Computed values

the reaction Ru(CH3)Cp(CO)2* → Ru(CH3)Cp(CO)* + CO* on Ru(0001) precovered with 1.9 (Cp) per nm², 1.59 nm² cell
functional: RPBE//rev-vdW-DF2
remark: the clean surface's value is doubtful; the top lies below the separated reactants or products
energy of the transition state less that on the clean surface, both relative to the gas: 0.55 eV

reaction Al(CH3)3* → Al(CH3)2* + CH3* on Al-terminated RuAl(100) precovered with 3.1 (Cp) per nm², 1.61 nm² cell
functional: RPBE//rev-vdW-DF2
remark: the barrier may be far too high, as the path may not begin at the reactant's lowest pose; it binds differently on the clean surface; the clean surface's cell may differ in width
energy of the transition state less that on the clean surface, both relative to the gas: 2.49 eV

Si₃H₈(ads) → SiH₃SiHSiH₃(ads) + H(ads) on iPr-amd-precovered (1.3 nm⁻²) Co/Si-terminated CoSi(100), 1.56 nm² cell, iPr-amd: N,N'-diisopropylacetamidinate
functional: RPBE//rev-vdW-DF2
remark: the clean surface's cell may differ in width; the clean surface's value is doubtful
energy of the transition state less that on the clean surface, both relative to the gas: 0.99 eV

the reaction Si3H8* → SiH3SiH2SiH2* + H* on Si-terminated PtSi(011) (axes b < a < c) precovered with 6.3 Cl per nm², 1.58 nm² cell
functional: r2SCAN+rVV10//rev-vdW-DF2
remark: the same calculation in rev-vdW-DF2 missed its lab check on clean surfaces' barriers; the surface itself rearranges; it binds differently on the clean surface
energy of the transition state less that on the clean surface, both relative to the gas: 0.81 eV

the reaction Ni(dmap)2* → Ni(dmap)* + dmap* on Al/Ni-terminated NiAl(110) precovered with 7.3 CH3 per nm², 1.64 nm² cell, dmap: 1-dimethylamino-2-propoxide
functional: RPBE//rev-vdW-DF2
remark: the clean surface was searched harder than the layer; only an estimate, as no saddle converged; it binds differently on the clean surface; DFT didn't follow the whole path; the clean surface's value is doubtful
energy of the transition state less that on the clean surface, both relative to the gas: 2.87 eV

decomposition of SiH₂Cl₂* to SiH₂Cl* + Cl* over silicon-terminated TaSi₂(101̄2) with preadsorbed tantalum (17.7 atoms/nm²), 1.53 nm² cell
functional: RPBE//rev-vdW-DF2
remark: the layer has a lower arrangement that the search missed; the surface itself rearranges; the clean surface's value is doubtful; further bonds break past the saddle
energy of the transition state less that on the clean surface, both relative to the gas: -3.04 eV

reaction H2* + Cl* → HCl* + H* on Si-terminated IrSi(011) (axes b < a < c) precovered with 8.9 Cl per nm², 1.57 nm² cell
functional: r2SCAN+rVV10//rev-vdW-DF2
remark: the same calculation in rev-vdW-DF2 missed its lab check on clean surfaces' barriers; it binds differently on the clean surface
energy of the transition state less that on the clean surface, both relative to the gas: 0.71 eV

the reaction SiH3CH3* → SiH2CH3* + H* on Si-terminated tetragonal MoSi2(112) precovered with 3.6 (Cp) per nm², 1.65 nm² cell
functional: RPBE//rev-vdW-DF2
remark: the layer rearranges into a higher form than its reference, and a lower one may exist; the search may have missed a lower arrangement of the layer; the clean surface's cell may differ in width; it binds differently on the clean surface
energy of the transition state less that on the clean surface, both relative to the gas: 1.20 eV

reaction Mo((CH3)3CN)2Cl2* + Al* → Mo((CH3)3CN)2Cl* + AlCl* on Mo(110) precovered with 14.3 Al per nm², 1.75 nm² cell
functional: RPBE//rev-vdW-DF2
remark: the clean surface was searched harder than the layer; the clean surface's cell may differ in width; the clean surface's value is doubtful
energy of the transition state less that on the clean surface, both relative to the gas: 2.01 eV

Si₂Cl₆(ads) → SiCl₂SiCl₃(ads) + Cl(ads) on Si-terminated Mo₃Si(110), PF₃-precovered at 3.0 nm⁻², 1.35 nm² cell
functional: RPBE//rev-vdW-DF2
remark: the layer rearranges into a higher form than its reference, and a lower one may exist; it binds differently on the clean surface; the clean surface's value is doubtful
energy of the transition state less that on the clean surface, both relative to the gas: 1.31 eV

reaction Ti(CH3)2Cp2* → Ti(CH2)(CH3)Cp2* + H* on Si-terminated C54-TiSi2(111) precovered with 8.8 Cl per nm², 1.82 nm² cell
functional: optB88-vdW//rev-vdW-DF2
remark: the same calculation in rev-vdW-DF2 missed its lab check on clean surfaces' barriers; the barrier may be far too high, as the path may not begin at the reactant's lowest pose; the surface itself rearranges; counts from the reactant's rearranged layer; the top may be too high, as its layer is in a higher form than the reactant's; may include a further rebuilding of the surface; only an estimate, as no saddle converged; it binds differently on the clean surface
energy of the transition state less that on the clean surface, both relative to the gas: 2.26 eV

reaction RhCl(CO)₂* + Al* → Rh(CO)₂* + AlCl* on Rh(211) precovered with 5.6 Al per nm², 1.07 nm² cell
functional: rev-vdW-DF2
remark: this method missed its lab check on clean surfaces' barriers
energy of the transition state less that on the clean surface, both relative to the gas: 0.74 eV

IrF₆* → IrF₅* + F* on Al/Ir-terminated IrAl(110) with 3.9 preadsorbed C₂H₅ per nm², 1.02 nm² cell
functional: optB88-vdW//rev-vdW-DF2
remark: the same calculation in rev-vdW-DF2 missed its lab check on clean surfaces' barriers; the clean surface's value is doubtful
energy of the transition state less that on the clean surface, both relative to the gas: -0.40 eV

Langmuir–Hinshelwood step TiI₄* + Al* → TiI₃* + AlI* on Al-precovered (17.1 Al per nm²), Al-terminated Al₃Ti(110), 1.4 nm² cell
functional: r2SCAN+rVV10//rev-vdW-DF2
remark: the same calculation in rev-vdW-DF2 missed its lab check on clean surfaces' barriers; the surface itself rearranges; only an estimate, as no saddle converged
energy of the transition state less that on the clean surface, both relative to the gas: 0.94 eV

bond scission in SiH₃N(CH₃)₂* yielding SiH₂N(CH₃)₂* + H* on Si-terminated NbSi₂(101̄2) after adsorption of an additional 13.7 Si atoms nm⁻², 1.53 nm² cell
functional: optB88-vdW//rev-vdW-DF2
remark: the same calculation in rev-vdW-DF2 missed its lab check on clean surfaces' barriers; the layer has a lower arrangement that the search missed; the barrier may be too high, as the path starts above the reactants' lowest state; it binds differently on the clean surface
energy of the transition state less that on the clean surface, both relative to the gas: 1.43 eV

the reaction C2H5* → C2H4* + H* on Si-terminated NiSi2(111) precovered with 15.6 Si per nm², 1.15 nm² cell
functional: r2SCAN+rVV10//rev-vdW-DF2
remark: the same calculation in rev-vdW-DF2 missed its lab check on clean surfaces' barriers; the barrier may be too high, as the path starts above the reactants' lowest state; the surface itself rearranges
energy of the transition state less that on the clean surface, both relative to the gas: 0.48 eV

the reaction WOF4* + Si* → WOF3* + SiF* on Si-terminated tetragonal WSi2(112) precovered with 14.5 Si per nm², 1.24 nm² cell
functional: r2SCAN+rVV10//rev-vdW-DF2
remark: the same calculation in rev-vdW-DF2 missed its lab check on clean surfaces' barriers; the surface itself rearranges; the layer rearranges into a higher form than its reference, and a lower one may exist; the search may have missed a lower arrangement of the layer; the clean surface was searched harder than the layer; it binds differently on the clean surface
energy of the transition state less that on the clean surface, both relative to the gas: 0.35 eV

SiHCl₃* → SiCl₃* + H* step on a RhSi(011) surface (MnP type, b < a < c) terminated by Si and precovered with 12.6 Si atoms per nm², 1.58 nm² cell
functional: r2SCAN+rVV10//rev-vdW-DF2
remark: the same calculation in rev-vdW-DF2 missed its lab check on clean surfaces' barriers; the search may have missed a lower arrangement of the layer; it binds differently on the clean surface
energy of the transition state less that on the clean surface, both relative to the gas: 0.41 eV

dissociation of Ir(acac)3* into Ir(acac)2* and acac* on Ir(111) with 11.2 preadsorbed Al atoms per nm², 1.61 nm² cell, acac: acetylacetonate
functional: r2SCAN+rVV10//rev-vdW-DF2
remark: the same calculation in rev-vdW-DF2 missed its lab check on clean surfaces' barriers; the surface itself rearranges; the layer rearranges into a higher form than its reference, and a lower one may exist; the search may have missed a lower arrangement of the layer; the clean surface was searched harder than the layer; DFT didn't follow the whole path; the clean surface's value is doubtful; it binds differently on the clean surface
energy of the transition state less that on the clean surface, both relative to the gas: -2.17 eV

SiH₃N(CH₃)₂* → SiH₂N(CH₃)₂* + H*, Ni/Si-terminated NiSi(111), 0.6 iPr-dad nm⁻² precoverage, 1.54 nm² cell, iPr-dad: 1,4-diisopropyl-1,4-diazabutadiene
functional: RPBE//rev-vdW-DF2
remark: the clean surface's value is doubtful; the clean surface's cell may differ in width; it binds differently on the clean surface
energy of the transition state less that on the clean surface, both relative to the gas: 0.11 eV